First-principles data

MS-B86bl predicts that copper metaborate (CuB2O4) (C2/c) (remark: not the ground state) has a largest on-site spin moment of 0.706 μB.
DFT-LDA gives VInSbF$_6$ (P3, #143) a largest on-site spin moment of 2.293 μB.
HSE gives NiGa$_2$Se$_4$ (I$\bar{4}$, #82) a largest on-site spin moment of 1.460 μB.
rMS-RPBEl predicts that BaMoPO6 (P312) (remark: not the ground state) has a largest on-site spin moment of 0.833 μB.
optPBE-vdW predicts that RbCrF$_6$ (R$\bar{3}$, #148) has a largest on-site spin moment of 0.978 μB.
GGA-PBEsol predicts that SrRuTeO$_6$ (P312, #149) (-2.4% [0001] uniaxial strain, lateral dimensions fixed) has a largest on-site spin moment of 1.227 μB, a ΔE vs. the undeformed cell of 2.760 meV per atom and a uniaxial stress (+ tensile, − compressive) of -2.646 GPa.
r²SCAN+rVV10 gives Sr$_2$MnO$_2$Cl$_2$ (I4/mmm, #139) (uniaxial strain ε = -0.8% along [001]) a largest on-site spin moment of 4.214 μB, a ΔE vs. the undeformed cell of 0.278 meV per atom and a uniaxial stress (+ tensile, − compressive) of -0.714 GPa.
vdW-DF2 gives UNI (P4/nmm, #129) a largest on-site spin moment of 1.988 μB.